Simulation summary

amorphous SiO2 with 4.1 OH/nm², reaction O-H* + Ru(EtCp)2 → O-Ru(EtCp)* + EtCpH (Ru(EtCp)2 = bis(ethylcyclopentadienyl)ruthenium) at a full inhibitor layer of CF3COOH (bound by CF3COOH + OH* → C2O2F3* + H2O; 3.4 per nm²), 1.45 nm² surface unit cell by rev-vdW-DF2//r2SCAN+rVV10 (remark: not checked against measurements; a higher saddle may lie on the way; crowded by its periodic images; from a constrained structure, not a true saddle; one patch of a glass that a learned potential made; the slab has a lower form) -> Ea from the adsorbed state 3.55 eV
clean Si(001)-(2×1) apart from the reaction site, reaction SiHCl* → SiCl* + H* (decomposition of an adsorbed fragment; the group's H moves to a surface Si atom that is bonded to its site) bridging neighbouring atoms of two dimers in one row (Si and Si), surface cell area 2.36 nm² by r2SCAN+rVV10 (remark: this method missed its lab check on barriers; a spin crossing wasn't calculated; a state with two lone dangling bonds may have a lower, spin-polarized form) -> activation energy 0.88 eV